H diffusion within the Σ5 symmetric tilt grain boundary with (210) boundary plane and [001] tilt axis in fcc Cu was studied in PBEsol (remark: the same calculation in r2SCAN missed its lab check), where its migration barrier of the interstitial H (along [001]) equals 0.23 eV and its migration barrier of the interstitial H (along [1-20]) equals 0.41 eV.